Simulation summary

DFT (r2SCAN) run on tetragonal SrNbNiAs2 in I-4m2 finished: local magnetic moment on Nb = 0.24 μ_B, local magnetic moment on Ni = 0.11 μ_B
r2SCAN+rVV10 run on C11H15ClN4O in P-1 finished: ⟨V_Bader⟩(C) = 7.5 Å³, ⟨V_Bader⟩(H) = 6.1 Å³, ⟨V_Bader⟩(O) = 17.7 Å³, ⟨V_Bader⟩(N) = 15.5 Å³, ⟨V_Bader⟩(Cl) = 29.3 Å³
DFT (r2SCAN) run on tetragonal NiPd6Ag in P4/mmm finished: total magnetic moment per atom = 0.33 μB per atom
r2SCAN+rVV10 run on triclinic NaC3H2O3N3·H2O in P-1 finished: elastic stiffness C24 = 3.7 GPa, elastic stiffness C25 = -7.9 GPa, elastic stiffness C26 = -9.4 GPa, elastic stiffness C34 = -0.8 GPa, elastic stiffness C35 = -19.1 GPa, elastic stiffness C36 = 0.1 GPa
DFT (r2SCAN) run on cubic Li2YIn in Fm-3m finished: electronic density of states at the Fermi level N(EF) = 0.22 per eV per atom
r2SCAN+U+rVV10 run on triclinic LiMnCl4 in P-1 finished: minimum Mn–Cl interatomic distance = 2.29 Å, minimum Li–Cl interatomic distance = 2.48 Å
DFT (r2SCAN) run on orthorhombic V6Mn5Ge in Immm finished: ΔEf = -0.23 eV/atom
r2SCAN+U run on hexagonal EuMnOS in P6_3mc finished: paramagnetic Curie temperature θp = -259 K
r2SCAN+rVV10 run on FrCl in Fm-3m finished: electron effective mass = 0.36 m_e
DFT (r2SCAN) run on Zr2Pt3Si4 in Cmce finished: absorption cross section per unit volume of a small sphere in water from 400 to 700 nm = 12 μm²/μm³, absorption cross section per unit volume of a small sphere in water from 700 to 1350 nm = 4.0 μm²/μm³
DFT (r2SCAN) run on tetragonal Pd5InSi in P4/mmm finished: ε2 at 0.5 eV excluding the intraband (Drude) term = 23, ε2 at 0.75 eV excluding the intraband (Drude) term = 27, ε2 at 1 eV excluding the intraband (Drude) term = 43, ε2 at 1.25 eV excluding the intraband (Drude) term = 23, ε2 at 1.5 eV excluding the intraband (Drude) term = 22, ε2 at 2 eV excluding the intraband (Drude) term = 26
DFT (r2SCAN) run on orthorhombic CaAg3Zn2 in Cmcm finished: ε2 at 0.5 eV excluding the intraband (Drude) term = 74, ε2 at 0.75 eV excluding the intraband (Drude) term = 43, ε2 at 1 eV excluding the intraband (Drude) term = 40, ε2 at 1.25 eV excluding the intraband (Drude) term = 34, ε2 at 1.5 eV excluding the intraband (Drude) term = 23, ε2 at 2 eV excluding the intraband (Drude) term = 14